DFT results

With transition-state theory on ωB97M-V//r2SCAN+rVV10 (no better than guessing on published processes), we obtain for the initial uptake of HfCl4 after the inhibitor acetylacetone (enol) (100 Pa; a full layer wherever it stays) on amorphous Si₃N₄ surface with 4.3 NH₂ and 4.3 NH groups per nm², as against an amorphous SiO₂ surface with 4.1 OH groups per nm² (precursor at 10 Pa) (remark: r2SCAN+rVV10 missed its lab check on sticking probabilities; first steps on ideal surfaces, not a film's selectivity; one patch of a glass that a learned potential made; the slab has a lower form; this approach missed its lab check on selectivity; uptake on Si3N4 may be too high) a log10 of the uptake rate on Si3N4 over that on SiO2 (150 °C) of 0.0, a log10 of the uptake rate on Si3N4 over that on SiO2 (250 °C) of 0.0 and a log10 of the uptake rate on Si3N4 over that on SiO2 (350 °C) of 0.0.